Calculated properties

When a nearest-neighbor Zn_Ga–F_i pair in wurtzite GaN (in its lowest form at each charge) is calculated with DD-r²SCAN (remark: not checked against measurements), the transition level above valence band (0/-1) is 1.31 eV, the pressure coefficient of the transition level's height above the valence band (0/-1) is 1 meV/GPa and the pressure coefficient of the transition level's depth below the conduction band (0/-1) is 37 meV/GPa.